Simulation summary

With r²SCAN, we obtain for the O atom (of those within 4 Å) whose 1s level changes most at an O vacancy holding one H (charge -1; with two electrons trapped on metals) in amorphous Ga-Zn oxide (Ga:Zn = 1:5) (remark: such values missed their lab check; a learned potential made the glass; some sites may ionize in a larger cell; some sites aren't minima in HSE06; most sites are probably less stable than at charge +1) a ⟨abs(C_Q)⟩ of ¹⁷O over 7 sites bonded to 4 Zn of 2.01 MHz.
With LAK on r2SCAN geometries, we obtain for an O atom (bonded to 2 In and 1 Zn; to 3 In and 1 Zn without the defect; 3.25 Å from the defect) at an O vacancy with one H 2.3 Å away (charge -1; as H on metal; the missing O was bonded to 1 In and 3 Zn; the metals nearest to the vacant site are In at 1.9 Å, Zn at 2.0 Å, Zn at 2.2 Å, Zn at 2.2 Å and In at 3.0 Å) in amorphous In-Zn mixed oxide with a molar In-to-Zn ratio of 1:1 (remark: such values missed their lab check; a learned potential made the glass; it may ionize in a larger cell; metals trap two of the electrons, and in HSE06 such forms are almost never as stable as charge +1) a ¹⁷O quadrupole coupling C_Q (eQV_zz/h) of 3.88 MHz.
Calculations on the reaction S-H* + TiCl4 → S-TiCl3* + HCl (first ligand exchange) on zinc-blende ZnS(110) surface at a H₂S coverage of one per top Zn, with one third of the H₂S present as SH + H (slab model with a 1.22 nm² lateral cell) with transition-state theory on HSE06-D3(BJ)//r2SCAN+rVV10 (remark: r2SCAN+rVV10 missed its lab check on barriers; the reference surface relaxed to a lower form) yield a log10 of the reaction rate per free site in s⁻¹ from the gas at 1 Torr and 100 °C of 1.0, a log10 of the reaction rate per free site in s⁻¹ from the gas at 1 Torr and 200 °C of 1.0, a log10 of the reaction rate per free site in s⁻¹ from the gas at 1 Torr and 300 °C of 0.9, a log10 of the reaction rate per free site in s⁻¹ from the gas at 1 Torr and 400 °C of 1.0, a log10(k/s⁻¹) from the adsorbed state at 100 °C of 2.6 and a log10(k/s⁻¹) from the adsorbed state at 200 °C of 4.7.
Calculations on the reaction SiH₃CH₃* → CH₃* + SiH₃* on Ni/Si-terminated NiSi(111) precovered with 1.7 CH₂CHCH₂ per nm² (slab area 1.16 × 10⁻¹⁴ cm² per cell) with harmonic transition-state theory on rev-vdW-DF2 (remark: this method missed its lab check on clean surfaces' barriers) yield a 200 °C forward rate constant, log10(k/s⁻¹) of 1.4, a 300 °C forward rate constant, log10(k/s⁻¹) of 2.9, a 400 °C forward rate constant, log10(k/s⁻¹) of 3.9, a log10 of the reverse rate constant in s⁻¹ at 300 °C, per site at unit coverages of -6.9 and a common logarithm of the reaction probability per surface collision from the gas phase at 300 °C, layer blocking not included of -8.9.
With rev-vdW-DF2, we obtain for outward diffusion of B at the Al-terminated θ-CuAl2(001) surface (1.4 B atoms/nm², from its most stable site 2.15 to 5 Å deep to that up to 2.15 Å deep) (remark: not checked against measurements) a ZPE-uncorrected overall barrier of 0.56 eV, a zero-point vibrational energy (ZPVE) correction to the barrier height of -0.03 eV and a frequency factor at 300 °C of 7.5e+12 s⁻¹.
Calculations on the gas-phase silylation In(CH3)3 + Si2Cl6 → In(SiCl3)(CH3)2 + SiCl3CH3 with PBE0-D3(BJ)//ωB97X-D3(BJ) (remark: not checked against measurements; a lower saddle may exist) yield an enthalpy of the singlet transition state for step 1 of 2 relative to the separated reactants at 298 K of 80.0 kJ/mol.
With ωB97M-V/SMD//B3LYP-D4, we obtain for the aqueous-phase F⁻ attack that cleaves the Si–N bond of the SiN_x model cluster SiF₃-NHSiH₃ (1 M etchant, 4 more waters treated explicitly, associative channel) (remark: this method missed its lab check) a ΔE_elec of the reactant complex vs. separated reactants of -36.4 kJ/mol, an electronic energy of the first saddle point (Si–F bond formation) measured from the separated reactants of -34.7 kJ/mol, a ΔE_elec of the first intermediate (adduct) vs. separated reactants of -107.5 kJ/mol, an electronic energy of the second transition state (formation of the Si–O bond) with respect to the isolated reactants of -71.2 kJ/mol, an E_elec rel. to isolated reactants (2nd intermediate, adduct) of -84.8 kJ/mol and a TS3 electronic energy relative to the sum of the isolated reactant energies (2-fold H transfer) of -62.0 kJ/mol.
Calculations on the N_As–S_As pair in GaAs (charge +1, Cs symmetry, local vibrational mode: the 3rd highest of 3) with PBEsol at r2SCAN's lattice (remark: the cell may be too small) yield a harmonic vibrational frequency (64-site supercell, single k-point) of 420 cm^-1.
Calculations on hexagonal La₂O₃(0001), initially bare, with 5.8 O per nm² each replaced by 2 F (periodic surface cell, 1.20 nm² in area) with r2SCAN+rVV10 (remark: a rebuilt layer, which a real surface needn't reach; the slab may be too thin) yield a back-bond scission count per cell of 25.
Calculations on a surface In atom (bonded to 5 O, and to O of the adsorbate; 1.4 Å below the adsorbate-free surface's top heavy atom; one of 2 alike) beside the adsorbed product of the step OH* + HCOOH → O2CH* + H2O on hydroxylated (111) surface of bixbyite-type In₂O₃ with a bridging OH coverage of 3.4 nm⁻² (coverage 0.56 × 10¹⁴ cm⁻²) with HSE06 ΔSCF on r2SCAN+rVV10 geometries (remark: its calibration, in a metal, may not carry over; the product may have lower forms) yield an In 3d5/2 binding energy (referenced to the vacuum level of the adsorbate-free surface, calibrated to one measured line) of 448.40 eV.
With PBEsol (partly with r2SCAN force constants) + T-matrix and Boltzmann transport, we obtain for Mgᵢ in InAs ([defect] = 1×10²⁰ cm⁻³, q = +2, ignoring scattering from mobile carriers) (remark: the same calculation in r2SCAN missed its lab check on dopants that give free carriers; the defect's scattering is probably a little low; the host's gap nearly or wholly closes in this functional) an average phonon-defect scattering rate at 0.5 THz due to force-constant changes only of 0.044 ns⁻¹, an average phonon-defect scattering rate at 1 THz due to force-constant changes only of 2.7 ns⁻¹, an average phonon-defect scattering rate at 1.5 THz due to force-constant changes only of 55 ns⁻¹ and an average phonon-defect scattering rate at 2 THz due to force-constant changes only of 74 ns⁻¹.
With r2SCAN on HSE06 geometries, we obtain for the F_O–Lu_Hf pair in monoclinic HfO₂ (P2₁/c) (charge +1, spin 1/2, on the O site with 3 Hf at a mean 2.08 Å, about C1 symmetry, nucleus: Hf with 7 O at 2.04 to 2.24 Å, 2.15 Å from the atom with the most spin) (remark: the isotropic part lacks core polarization) an A_iso(¹⁷⁷Hf) of -15.4 MHz and a ¹⁷⁷Hf dipolar HFC A_dip (A∥ = A_iso + 2A_dip) of -0.66 MHz.